{"formula": "clean Ru(0001) surface", "case": "reaction Hf(NMe2)4 → C8H23HfN4* + H* (by C-H scission; Hf(NMe2)4 = tetrakis(dimethylamido)hafnium) at a full inhibitor layer of chlorotrimethylsilane (bound by SiMe3Cl → SiC3H8Cl* + ½ H2; 1.9 per nm²), 1.57 nm² periodic slab model", "xc": "r²SCAN+rVV10", "remark": "an unconfirmed saddle; other bonds change too; the inhibitors move aside, over an unknown barrier", "reacting C-H distance at the transition state [Å]": 1.50, "reacting H-Ru distance at the transition state [Å]": 1.69, "reacting C-Ru distance at the transition state [Å]": 2.29}
{"formula": "clean W(110) surface", "case": "reaction Hf(NMe2)4 → C8H23HfN4* + H* (by C-H scission; Hf(NMe2)4 = tetrakis(dimethylamido)hafnium) at a full inhibitor layer of p-toluidine (bound by toluidine → C7H8N* + ½ H2; 2.0 per nm²), 1.48 nm² periodic slab model", "xc": "r²SCAN+rVV10", "remark": "an unconfirmed saddle; the inhibitors move aside, over an unknown barrier", "reacting C-H distance at the transition state [Å]": 1.58, "reacting H-W distance at the transition state [Å]": 1.85, "reacting C-W distance at the transition state [Å]": 2.61}